Computed values

Ba<sub>3</sub>SrSi<sub>2</sub> in No. 26, n-type conduction by r2SCAN+SOC (remark: The undoped crystal's own electrons and holes change the coefficient by 10 μV/K or more up to 10¹⁸ per cm³ at 600 K and up to 10¹⁹ at 900 K, and the second set's often at heavier doping and lower temperature too. Those values hang on the gap, and on giving electrons and holes the same relaxation time. r2SCAN usually makes a gap too narrow. HSE06 gives these bands a gap of 0.60 eV) → highest power factor over relaxation time (with a coefficient of at least 100 microvolt per K, 300 K) 3.0 ×10¹⁰ W/(m K² s), highest power factor over relaxation time (with a coefficient of at least 100 microvolt per K, 600 K) 9.6 ×10¹⁰ W/(m K² s)
AlWO<sub>4</sub> in No. 12, n-type conduction by r2SCAN+U+SOC → Seebeck coefficient at 600 K (doping 1e+18 per cm³) -793 μV/K, Seebeck coefficient at 600 K (doping 1e+19 per cm³) -595 μV/K, Seebeck coefficient at 600 K (doping 1e+20 per cm³) -396 μV/K, Seebeck coefficient at 600 K (doping 1e+21 per cm³) -198 μV/K
wurtzite-derived CdGeN<sub>2</sub> by r²SCAN → band gap's slope at 300 K (by thermal expansion) -0.10 meV/K, band gap's zero point shift (by thermal expansion) -45 meV, band gap's shift at 300 K (by thermal expansion) -60 meV
MgFeAlO<sub>4</sub> in No. 91, for T = 300 K by r2SCAN+U → frequency below which heat is carried (50%) 82 cm-1, frequency below which heat is carried (90%) 147 cm-1
Ba<sub>3</sub>Mg<sub>2</sub>Cu<sub>2</sub>P<sub>4</sub> in No. 164 by r²SCAN (remark: without LO-TO splitting) → top optical phonon 346 cm⁻¹
Y<sub>2</sub>(CN<sub>2</sub>)<sub>3</sub> in No. 167 by r²SCAN → strongest infrared line 2079 cm-1, strongest infrared line's intensity 12747 km/mol, total infrared intensity 18842 km/mol, highest polar longitudinal frequency 2253 cm-1
Sr2CuGaO3S in P4/nmm, electrons by r2SCAN+SOC → Seebeck coefficient at 600 K (doping 1e+18 per cm³) -437 μV/K, Seebeck coefficient at 600 K (doping 1e+19 per cm³) -244 μV/K, Seebeck coefficient at 600 K (doping 1e+20 per cm³) -85 μV/K
InAsS<sub>4</sub> in No. 82, hole transport by r2SCAN+SOC → Seebeck coefficient at 600 K (doping 1e+18 per cm³) 743 μV/K, Seebeck coefficient at 600 K (doping 1e+19 per cm³) 545 μV/K, Seebeck coefficient at 600 K (doping 1e+20 per cm³) 352 μV/K, Seebeck coefficient at 600 K (doping 1e+21 per cm³) 184 μV/K
tetragonal Tl2HgSnTe4 in I-42m by r2SCAN+SOC (remark: The undoped crystal's own electrons and holes change the coefficient by 10 μV/K or more up to 10¹⁸ per cm³ at 300 K, up to 10¹⁹ at 600 K and up to 10²⁰ at 900 K, and the second set's often at heavier doping and lower temperature too. Those values, of which some even have their sign reversed, hang on the gap, and on giving electrons and holes the same relaxation time. r2SCAN usually makes a gap too narrow. HSE06 gives these bands a gap of 0.38 eV) → undoped Seebeck coefficient (a, 300 K) -118 μV/K, undoped Seebeck coefficient (a, 600 K) -95 μV/K, undoped Seebeck coefficient (a, 900 K) -98 μV/K, undoped Seebeck coefficient (c, 300 K) -398 μV/K, undoped Seebeck coefficient (c, 600 K) -273 μV/K, undoped Seebeck coefficient (c, 900 K) -224 μV/K
BaHI in No. 129 by HSE06 → electronic permittivity 4.19, refractive index 2.05, birefringence 0.001, reflectance below the gap 0.118, electronic polarisability 10.5 Å³ per formula unit
YCl<sub>3</sub> in No. 12, n-type conduction by HSE06+SOC → Seebeck coefficient at 600 K (doping 1e+18 per cm³) -725 μV/K, Seebeck coefficient at 600 K (doping 1e+19 per cm³) -527 μV/K, Seebeck coefficient at 600 K (doping 1e+20 per cm³) -331 μV/K, Seebeck coefficient at 600 K (doping 1e+21 per cm³) -148 μV/K
Zn<sub>3</sub>MoN<sub>4</sub> in No. 31, for T = 300 K by r²SCAN → lattice thermal conductivity within one 100 nm grain (a) 11 W/(m K), lattice thermal conductivity within one 100 nm grain (b) 10 W/(m K), lattice thermal conductivity within one 100 nm grain (c) 13 W/(m K)
Ga<sub>4</sub>SnSb<sub>2</sub>Se in No. 121 by r2SCAN+rVV10 and r2SCAN → largest longitudinal e 0.41 C/m², largest longitudinal d 5.0 pC/N, largest shear d 9.3 pC/N, size of hydrostatic d 0.0 pC/N, largest longitudinal g 31.0 mV m/N, largest thickness coupling k2 1.0 %
PtSn<sub>3</sub>S<sub>8</sub> in No. 166 by r2SCAN and r2SCAN+rVV10 → static permittivity 12.0
wurtz-stannite Li<sub>2</sub>CdSnS<sub>4</sub> by r²SCAN → rms displacement at 298 K (Sn, a) 0.104 Å, rms displacement at 298 K (Sn, b) 0.111 Å, rms displacement at 298 K (Sn, c) 0.111 Å, rms displacement at 298 K (S, a) 0.119 Å, rms displacement at 298 K (S, b) 0.121 Å, rms displacement at 298 K (S, c) 0.122 Å
BiOS in No. 139, n-type conduction by HSE06+SOC → Seebeck coefficient at 300 K (doping 1e+18 per cm³) -398 μV/K, Seebeck coefficient at 300 K (doping 1e+19 per cm³) -205 μV/K, Seebeck coefficient at 300 K (doping 1e+20 per cm³) -58 μV/K